Simulation summary

r2SCAN meta-GGA run on LuYO3 in No. 194 finished: mean Bader charge on lutetium atoms = 2.14 e, mean Bader charge on yttrium atoms = 2.26 e, mean Bader charge on oxygen atoms = -1.46 e
r2SCAN meta-GGA run on Ba8RhPt2Zn in No. 10 finished: mean Bader charge on barium atoms = 0.92 e, mean Bader charge on rhodium atoms = -1.99 e, mean Bader charge on platinum atoms = -1.88 e, mean Bader charge on zinc atoms = -1.59 e
r2SCAN meta-GGA run on VCo2Pt6 in No. 12 finished: mean Bader charge on vanadium atoms = 1.36 e, mean Bader charge on cobalt atoms = 0.55 e, mean Bader charge on platinum atoms = -0.41 e
r2SCAN meta-GGA run on Na3VOS3 in No. 36 finished: mean Bader charge on sodium atoms = 0.88 e, mean Bader charge on vanadium atoms = 1.81 e, mean Bader charge on oxygen atoms = -1.07 e, mean Bader charge on sulfur atoms = -1.12 e
r2SCAN meta-GGA run on Dy2Zn(SO4)2(TeO3)2 in No. 2 finished: mean Bader charge on dysprosium atoms = 2.32 e, mean Bader charge on zinc atoms = 1.42 e, mean Bader charge on tellurium atoms = 2.41 e, mean Bader charge on sulfur atoms = 4.10 e, mean Bader charge on oxygen atoms = -1.36 e
r²SCAN+rVV10 run on CsPbBiTe3 in No. 11 finished: mean Bader charge on cesium atoms = 0.77 e, mean Bader charge on lead atoms = 0.48 e, mean Bader charge on bismuth atoms = 0.87 e, mean Bader charge on tellurium atoms = -0.71 e
r²SCAN+rVV10 run on Pb2NpS4 in No. 55 finished: mean Bader charge on lead atoms = 1.10 e, mean Bader charge on neptunium atoms = 2.04 e, mean Bader charge on sulfur atoms = -1.06 e
r2SCAN meta-GGA run on Ba2Pd6Sb in No. 12 finished: mean Bader charge on barium atoms = 1.23 e, mean Bader charge on palladium atoms = -0.43 e, mean Bader charge on antimony atoms = 0.13 e
r2SCAN meta-GGA run on V6RuRh5 in No. 10 finished: mean Bader charge on vanadium atoms = 1.05 e, mean Bader charge on ruthenium atoms = -1.06 e, mean Bader charge on rhodium atoms = -1.04 e
r2SCAN meta-GGA run on Ca2NiZn in No. 11 finished: mean Bader charge on calcium atoms = 1.29 e, mean Bader charge on nickel atoms = -1.51 e, mean Bader charge on zinc atoms = -1.06 e
r2SCAN meta-GGA run on NaLaScSbO6 in No. 7 finished: mean Bader charge on sodium atoms = 0.89 e, mean Bader charge on lanthanum atoms = 2.16 e, mean Bader charge on scandium atoms = 2.11 e, mean Bader charge on antimony atoms = 3.07 e, mean Bader charge on oxygen atoms = -1.37 e
r2SCAN meta-GGA run on Sc6SnGe2Te3 in No. 12 finished: mean Bader charge on scandium atoms = 1.58 e, mean Bader charge on tin atoms = -1.68 e, mean Bader charge on germanium atoms = -1.93 e, mean Bader charge on tellurium atoms = -1.32 e